Calculations on InGa2BAs4 [R3m] with mBEEF (remark: doubtful: it includes the strain energy of another functional's geometry) yield a heat of formation of -0.1 eV atom⁻¹.
With PBEsol+DMFT, we obtain for NbIrCo₂ [Amm2] (uniaxial [010] strain of -2%) a computed bandgap of 0.0 eV.
With optB88-vdW, we obtain for CrRu5Si4 [P4/mmm] (remark: not the ground state) a total magnetic moment per atom of 0.2 μB per atom.
Calculations on FeCo₃B₄ [Pm] with LDA yield a N(E) within ~0.2 eV of EF of 0.593 states/eV per atom, a spin polarisation in the vicinity of the Fermi level of -42.66 % and a largest on-site spin moment of 0.721 Bohr magnetons.